Calculated properties

crystal & case & theory & remark & transition-state energy relative to the gas-phase reactant [eV] \\
\hline
reaction Ir(C2H4)2(Cp)* → Ir(cyclo[CCHCHCHCH])(C2H4)2* + H* on Ir(111) precovered with 5.6 CO per nm² & cell cross-section 1.61 nm^2 & RPBE//rev-vdW-DF2 & any barrier to entering the layer is left out & 1.44 \\